First-principles data

| Compound | Space group | System | experiment | Method | Remark | Electron affinity [eV] |
|---|---|---|---|---|---|---|
| HgCdSTe | R3m | (11-20) surface plane, 4.4 Å film | - | PBEsol | - | 3.72 |
| As | Cmce | sheet, 2 layers | - | r²SCAN+rVV10 | - | 4.05 |
| Ge2PBr | - | neutral P-on-Br antisite defect (PBr) in a sheet, under +2% of biaxial strain in its plane, 32-atom cell | - | HSE06@PBE | doubtful | 4.59 |
| 4H-SiC | P63mc | (10-10) surface, 10.7 Å film, hydrogen-capped | - | PBE | - | 2.42 |
| InAlSeTe | P3m1 | free-standing 2D crystal, 1 layer | - | rev-vdW-DF2 | doubtful | 4.35 |
| WMoSe2Te2 | Pm | free-standing 2D crystal, 3 layers | - | r2SCAN | doubtful | 3.89 |
| YTaO4 | P2/c | (010) surface plane, 10.7 Å film | - | PBE0@PBE | - | 2.30 |
| Ta2O5 | Cmmm | (010) surface plane, 19.7 Å film | Ta2O5 (phase not stated): electron affinity 3.3 eV | AM05 | - | 4.50 |
| TiGe2O6 | C2 | (001) surface plane, 11.6 Å film | - | PBE | - | 4.76 |
| LuScAlN3 | Imm2 | (010) surface plane, 9.0 Å film | - | r2SCAN | - | 2.62 |
| α-PbO2-type GeO2 | Pbcn | (100) surface plane, 8.8 Å film | - | rSCAN | - | 6.77 |
| Cs3BrI2 | Cmmm | (100) surface plane, 6.3 Å film | - | PBE0@PBE | - | 0.91 |
| Cd2AsCl | P3m1 | (11-20) surface plane, 6.7 Å film | - | PBEsol+D3(BJ) | - | 4.25 |
| TiSiO4 | Cmmm | (100) surface plane, 12.5 Å film | - | HSE06 | - | 5.94 |
| Zn4S3Se | P3m1 | (11-20) surface, 9.6 Å film | - | revPBE | - | 3.38 |
| LiAuI4 | P2_1/c | free-standing 2D crystal, 1 layer | - | PBE+D3(BJ) | - | 5.20 |
| Sb4SeTe5 | Cm | free-standing 2D crystal, 2 layers | - | PBE0@PBE | doubtful | 4.19 |
| wurtzite InAs | P63mc | (11-20) surface, 4.3 Å film | InAs (phase not stated): electron affinity 4.9 eV (vacuum-cleaved surface) | PBEsol | - | 3.59 |
| MoWS4 | - | free-standing 2D crystal | - | LDA | - | 4.19 |
| Ga3PAs2 | Imm2 | (100) surface plane, 3.9 Å film | - | r2SCAN | - | 3.59 |
| ScCu2AlO4 | C2/m | (010) surface plane, 6.1 Å film | - | PBEsol | - | 2.55 |
| Ge4SSeTe2 | Pm | free-standing 2D crystal, 1 layer | - | rev-vdW-DF2 | doubtful | 3.93 |
| PtAsBr | P3m1 | free-standing 2D crystal, 3 layers | - | PBE | doubtful: the smearing may have much effect on the result | 5.23 |
| GeC | - | sheet | - | PBE | - | 2.42 |
| LiNiO2 | C2/m | (100) surface plane, 4.8 Å film | - | PBE | - | 6.36 |
| α-SnS | Pnma | (010) surface plane, 6.0 Å film | SnS (Pnma): electron affinity 3.65 eV (single crystal, 300 K, XPS and IPES) | PBEsol | doubtful | 4.24 |
| scheelite-type YAsO4 | I4_1/a | (001) surface plane, 11.1 Å film | - | PBEsol | - | 3.73 |
| rock-salt SrS | Fm-3m | (110) surface, 4.2 Å film | - | HSE06@PBE | - | 1.75 |
| InGaTe5 | I-4 | (100) surface plane, 15.9 Å film | - | RPBE | - | 4.31 |
| ilmenite NaSbO3 | R-3 | (10-11) surface plane, 4.5 Å film | - | PBE+D3(BJ) | - | 4.11 |
| Ga2Al2P3Cl3 | C2 | (100) surface plane, 20.5 Å film | - | PBEsol | - | 4.43 |
| CrBr2 | C2/m | free-standing 2D crystal, 4 layers | - | HSE06 | not the ground state; doubtful: the step to a band edge, which was taken from another method's bands, may not hold here | 3.66 |